[PBE+D3(BJ)] CdI2-type PtSe2, atomically thin sheet, 2 layers: E_vac − E_VBM = 4.8 eV
[hybrid DFT (HSE06)] α-CdSO4 (space group Pmn21), (100) surface, 6.6 Å film: E_vac − E_VBM = 8.9 eV
[DFT (PBEsol)] cotunnite-type ThS2(0 0 1) surface, 8.6 Å film: E_vac − E_VBM = 6.7 eV
[DFT (PBE)] AlN (space group F-43m), (110) surface, 6.2 Å film: E_vac − E_VBM = 5.8 eV; vs observed: AlN (P63mc): ionisation energy 9.5 eV (air-exposed epitaxial film, unchanged after sputter and anneal, synchrotron ARUPS)
[revPBE] SiO2(0 1 0) surface (space group Pna2_1), 10.6 Å film: E_vac − E_VBM = 7.9 eV; vs observed: SiO2 (amorphous): ionisation energy 9.4 eV
[DFT (PBEsol)] NaC(1 1 0) surface (space group I4_1/acd), 7.1 Å film: E_vac − E_VBM = 4.9 eV
[DFT-LDA] Mg2Si, (111)-oriented film, about 15 Å thick, with Ca for the outermost Mg: E_vac − E_VBM = 0.9 eV
[HSEsol] Bi3SbSeTe5 (space group Cm), atomically thin sheet, 1 layer (remark: doubtful): E_vac − E_VBM = 5.8 eV